{"compound": "HfO2", "space_group": "Pca21", "system": "C on O's site next to interstitial H, charge 0, spin 1/2, on the O site with 3 Hf at a mean 2.10 Å, about C1 symmetry, nucleus: Hf with 6 O at 2.07 to 2.22 Å, 1 C at 2.14 Å and 1 H at 2.55 Å, 2.14 Å from the atom with the most spin", "method": "HSE06", "remark": "this charge is never the stable one; the electron may be partly the host's own", "N↑ − N↓ in the atom's Voronoi cell [electrons]": 0.004, "local s-channel spin population (PAW-sphere projection) [electrons]": -0.001, "integrated d spin density inside the atomic PAW sphere [electrons]": -0.001}
{"compound": "zircon-type HfSiO4", "system": "Cu substitutional on Hf, charge -1, spin 1, about C2v symmetry, nucleus: Hf with 8 O at 2.12 to 2.29 Å, 3.45 Å from the atom with the most spin, mean of 2 alike", "method": "PBEsol on HSE06 geometries", "remark": "hardly checked against measurements for such a metal; the isotropic part lacks core polarization", "¹⁷⁷Hf isotropic hyperfine parameter a_iso [MHz]": -3.31, "¹⁷⁷Hf anisotropic hyperfine parameter b (A∥ = a + 2b) [MHz]": 0.14}
{"compound": "otherwise clean GaAs(110), strained by +1.5% in its plane", "system": "reaction H* + H* → H2(g) (recombinative desorption) at two bonded surface atoms (Ga-H and As-H), 1.39 nm² cell", "method": "HSE06-D3(BJ)//r2SCAN+rVV10", "remark": "r2SCAN+rVV10 missed its lab check on barriers; a higher saddle may lie on the way", "reaction barrier [eV]": 1.46, "activation energy of the reverse reaction starting from the adsorbed products [eV]": 1.34}
{"compound": "ordered Hf0.5Zr0.5O2", "space_group": "Pc, #7", "system": "C-Y pair (C_O–Y_Hf), polar orthorhombic phase, Hf and Zr in alternate (001) planes, charge +1, on the O site with 2 Zr at 2.04 to 2.16 Å and 1 Hf at 2.13 Å, atom: C with 2 O at 1.51 Å and 2 Zr at 2.12 to 2.24 Å, part of the defect", "method": "HSE06 ΔSCF on r2SCAN geometries", "remark": "such values missed their lab check", "C 1s core-level shift with respect to C_O in the -2 charge state [eV]": 5.30}
{"compound": "bare RuAl(110)", "system": "ordered monolayer of the sulfonic acid C8H18O3S (R-SO3H → RSO3* + ½ H2, R = octyl), 3.19 molecules per nm², 2 per cell", "method": "rev-vdW-DF2", "remark": "r2SCAN+rVV10's magnetism here may be an artefact", "number of gauche torsions along the tails, N_g [per cell]": 0, "number of adsorbate–surface bonds averaged over the molecules [per molecule]": 3, "mean d(O_mol–Al_surf) [Å]": 1.98, "mean d(O_mol–Ru_surf) [Å]": 2.32}
{"compound": "baddeleyite (ZrO2)", "system": "Al-F pair (Al_Zr–F_i), charge -1, spin 1/2, about C1 symmetry, nucleus: O with 1 O at 2.07 Å and 3 Zr at 2.09 to 2.18 Å, 2.07 Å from the atom with the most spin", "method": "r2SCAN on HSE06 geometries", "remark": "this charge is never the stable one; in a test radical the isotropic part was over 25% off the all-electron value", "isotropic ¹⁷O hyperfine constant A_iso [MHz]": -68.8, "axial component of the ¹⁷O hyperfine tensor, (A∥ − A_iso)/2 [MHz]": -59.4}
{"compound": "amorphous Ga-Zn oxide (Ga:Zn = 2:1)", "system": "O atom (bonded to 1 Ga and 2 Zn; 3.52 Å from the defect) at interstitial H (charge -1; as H on metal; nearest metals Zn at 1.6 Å, Ga at 1.8 Å, Ga at 2.9 Å, Zn at 3.1 Å and Zn at 3.2 Å)", "method": "r2SCAN", "remark": "such values missed their lab check; a learned potential made the glass; usually not the lowest form at this charge", "¹⁷O quadrupole coupling C_Q (eQV_zz/h) [MHz]": 4.46, "η_Q": 0.80}
{"compound": "diffusion of the pair of substitutional Cu and a vacancy on Si sites along the Σ11 (113)[1-10] symmetric tilt grain boundary in fluorite NiSi2", "method": "RPBE", "remark": "not checked against measurements", "migration barrier E_m, [1-10] direction [eV]": 1.12, "migration barrier E_m, [33-2] direction [eV]": 1.74, "minimum migration barrier over directions, relative to the bulk value [eV]": -0.21, "migration barrier in the easiest direction minus the bulk's, plus the segregation energy [eV]": -0.30}
{"compound": "bixbyite In2O3", "system": "Mg substitutional on In, 24d site, coordinated by 6 O at 2.19 Å on average, elemental reservoirs", "method": "HSE06", "remark": "not checked against measurements", "midgap formation energy [eV]": -0.21, "energetically most favorable charge state, Fermi level halfway between VBM and CBM [e]": -1, "E_f(q = +1, E_F = E_VBM) [eV]": -1.34, "E_f(q = -1, E_F = E_VBM) [eV]": 1.09}
{"compound": "α-Al2O3", "space_group": "R-3c", "system": "Hf on Al's site next to N on O's site, in its lowest form at each charge", "method": "r2SCAN", "remark": "not checked against measurements", "relaxation volume ΔV_rel of the 0 charge state [Å3]": 12.3, "biaxial strain coefficient of the formation energy, (001) plane, tensile strain positive, charge state q = 0 [meV/%]": -340, "strain derivative of the defect formation energy for uniaxial stress along [100] (tensile strain positive), charge state 0, minimum over defect orientations [meV/%]": -126, "strain derivative of the defect formation energy for uniaxial stress along [100] (tensile strain positive), charge state 0, maximum over defect orientations [meV/%]": -111}
{"compound": "orthorhombic Hf0.5Zr0.5O2 between TiN(111) electrodes", "system": "Zr atom (bonded to 6 O at 2.07 to 2.31 Å and 1 F at 2.16 Å; bonded to the added F; 2.8 Å into the orthorhombic Hf0.5Zr0.5O2 from the electrode's outer plane that the polarization points towards) at interstitial F (1.1 Å outside the electrode's outer plane that the polarization points towards) in a stack", "method": "LAK ΔSCF on r2SCAN geometries", "remark": "atoms' shifts narrowly missed their lab check; one small model of the interface; the stack's own moments are left out; without the defect, a final state screened by an electron from the metal, up to 1 eV under the poorly screened one; a final state screened by an electron from the metal, up to 1 eV under the poorly screened one", "Zr 3d chemical shift relative to the same atom in the absence of the defect [eV]": 0.54}
{"compound": "cubic Y2O3", "system": "F-vacancy pair (F_O–V_Y), charge -1, spin 1/2, on the Y site with 6 O at a mean 2.28 Å, about C1 symmetry, nucleus: Y with 6 O at 2.11 to 2.40 Å, 2.4 Å from the atom with the most spin", "method": "PBEsol on HSE06 geometries", "remark": "this charge is never the stable one; the isotropic part lacks core polarization", "isotropic hyperfine constant a of yttrium-89 [MHz]": 4.72, "anisotropic ⁸⁹Y hyperfine parameter b (A∥ = a + 2b) [MHz]": -1.00}